Q: What does HSE give for CsTeF5 (space group Pnma)?
A: The computed energy gap is 6.36 eV.